Simulation summary

| compound | space group | functional | result |
|---|---|---|---|
| Cs$_2$MnV$_2$O$_6$Br$_2$ | Cmm2, orthorhombic | r2SCAN+U | highest phonon frequency ω$_{max}$ 1026 1/cm; highest Γ-point LO phonon wavenumber 1018 1/cm; average phonon frequency 287 1/cm; Debye temperature from the first moment of the phonon density of states 550 K; largest gap in the vibrational density of states (VDOS) 132 1/cm; zero-point vibrational energy 53.3 meV atom⁻¹ |
| TlAlF$_4$ | C2/c, monoclinic | DFT-r2SCAN | highest phonon frequency ω$_{max}$ 770 1/cm; highest Γ-point LO phonon wavenumber 766 1/cm; average phonon frequency 292 1/cm; Debye temperature from the first moment of the phonon density of states 561 K; largest gap in the vibrational density of states (VDOS) 0 1/cm; zero-point vibrational energy 54.4 meV atom⁻¹ |
| C$_4$H$_{14}$F$_5$InN$_2$ | Ibam, orthorhombic | r2SCAN+rVV10 | highest phonon frequency ω$_{max}$ 3495 1/cm; highest Γ-point LO phonon wavenumber 3495 1/cm |
| Ba$_2$MnZrO$_6$ | Fm$\bar{3}$m, cubic | r2SCAN+U | highest phonon frequency ω$_{max}$ 742 1/cm; average phonon frequency 315 1/cm; Debye temperature from the first moment of the phonon density of states 604 K; largest gap in the vibrational density of states (VDOS) 125 1/cm; zero-point vibrational energy 58.6 meV atom⁻¹; c$_V$(298 K) 0.390 J/g·K |
| YAuTe$_2$ | R3m, rhombohedral | r2SCAN+rVV10 | highest phonon frequency ω$_{max}$ 192 1/cm; highest Γ-point LO phonon wavenumber 179 1/cm; average phonon frequency 102 1/cm; Debye temperature from the first moment of the phonon density of states 195 K; largest gap in the vibrational density of states (VDOS) 17 1/cm; zero-point vibrational energy 18.9 meV atom⁻¹ |
| Ba3(PO4)2 | R-3m | DFT-r2SCAN | highest phonon frequency ω$_{max}$ 1113 1/cm; highest Γ-point LO phonon wavenumber 1113 1/cm; average phonon frequency 410 1/cm; Debye temperature from the first moment of the phonon density of states 787 K; largest gap in the vibrational density of states (VDOS) 322 1/cm; zero-point vibrational energy 76.3 meV atom⁻¹ |
| HgZnSeS | R3m | r2SCAN+rVV10 | highest phonon frequency ω$_{max}$ 329 1/cm; highest Γ-point LO phonon wavenumber 329 1/cm; average phonon frequency 153 1/cm; Debye temperature from the first moment of the phonon density of states 293 K; largest gap in the vibrational density of states (VDOS) 24 1/cm; zero-point vibrational energy 28.4 meV atom⁻¹ |
| CuAl3P2Se2 | P-4m2 | DFT-r2SCAN | highest phonon frequency ω$_{max}$ 485 1/cm; highest Γ-point LO phonon wavenumber 485 1/cm; average phonon frequency 247 1/cm; Debye temperature from the first moment of the phonon density of states 474 K; largest gap in the vibrational density of states (VDOS) 0 1/cm; zero-point vibrational energy 46.0 meV atom⁻¹ |